Computed values

We ran r2SCAN on HSE06 geometries on a vacancy of Mg next to a vacancy of O in MgO (Fm-3m) (charge -1, spin 1/2, about C4v symmetry, nucleus: Mg with 5 O at 2.04 to 2.09 Å, with the most spin) and found that its CQ(²⁵Mg) is 3.99 MHz and its net spin within the atom's Voronoi cell is 0.175 electrons.
When a substitutional Mg dopant (MgSi) in diamond cubic silicon (Fd-3m) (charge 0, spin 1, about C3v symmetry, nucleus: Mg with 4 Si at 2.49 to 2.61 Å, part of the defect, 2.58 Å from the atom with the most spin) is calculated with DD-PBE0 on HSE06 geometries (remark: rough, as it's sensitive to the k-mesh), the CQ(²⁵Mg) is -11.7 MHz.
We ran r2SCAN on HSE06 geometries on Mg on Al's site next to interstitial H in α-Al2O3 (R-3c) (charge +1, spin 1/2, about C1 symmetry, nucleus: Mg with 6 O at 1.89 to 2.22 Å, part of the defect, 3.34 Å from the atom with the most spin) (remark: this charge is never the stable one) and found that its CQ(²⁵Mg) is 14.2 MHz and its net spin within the atom's Voronoi cell is 0.000 electrons.
When the vacancy–Mg complex (VO–MgGa) in β-gallium oxide (charge 0, spin 1/2, on the O site with 3 Ga at a mean 1.91 Å and the Ga site with 6 O at a mean 2.00 Å, about C1 symmetry, nucleus: Mg with 5 O at 1.96 to 2.11 Å, part of the defect, 3.45 Å from the atom with the most spin) is calculated with HSE06 hybrid DFT (remark: this charge is never the stable one), the CQ(²⁵Mg) is 13.0 MHz, the quadrupolar asymmetry parameter ηQ is 0.41, the net spin within the atom's Voronoi cell is 0.059 electrons, the atomic s spin population ρs (PAW sphere) is 0.001 electrons, the local p-channel spin population (PAW-sphere projection) is 0.002 electrons and the d-orbital spin population in the atom's PAW sphere is 0.001 electrons.
We ran HSE06 hybrid DFT on the vacancy–Mg complex (VC–MgSi) in 4H-silicon carbide (4H polytype, charge -1, spin 1/2, on the hexagonal site of C and the quasi-cubic site of Si, about Cs symmetry, nucleus: Mg with 3 C at 2.09 to 2.12 Å, part of the defect, 3.0 Å from the atom with the most spin) and found that its CQ(²⁵Mg) is 16.9 MHz, its quadrupolar asymmetry parameter ηQ is 0.18, its net spin within the atom's Voronoi cell is 0.033 electrons, its atomic s spin population ρs (PAW sphere) is -0.001 electrons and its d-orbital spin population in the atom's PAW sphere is 0.003 electrons.
We ran r2SCAN on HSE06 geometries on Mg on Ti's site in anatase TiO2 (I41/amd) (charge -1, spin 1/2, about C2v symmetry, nucleus: Mg with 6 O at 2.01 to 2.18 Å, part of the defect, 2.18 Å from the atom with the most spin) (remark: this charge is never the stable one) and found that its CQ(²⁵Mg) is 4.88 MHz and its net spin within the atom's Voronoi cell is -0.002 electrons.
When F on O's site next to Mg on Si's site in α-quartz SiO2 (P3221) (charge 0, spin 1/2, about C1 symmetry, nucleus: Mg with 3 O at 1.82 to 1.99 Å and 1 F at 1.95 Å, part of the defect, 1.99 Å from the atom with the most spin) is calculated with PBEsol on HSE06 geometries (remark: HSE06, which gave the structure, may spread the hole too far), the CQ(²⁵Mg) is -21.1 MHz and the net spin within the atom's Voronoi cell is -0.006 electrons.
We ran DD-PBE0 on HSE06 geometries on a substitutional Mg dopant (MgC) in diamond (carbon) (charge -1, spin 1/2, about C3v symmetry, nucleus: Mg with 12 C at 1.83 to 2.57 Å, part of the defect, 1.88 Å from the atom with the most spin) and found that its CQ(²⁵Mg) is 30.1 MHz and its net spin within the atom's Voronoi cell is 0.062 electrons.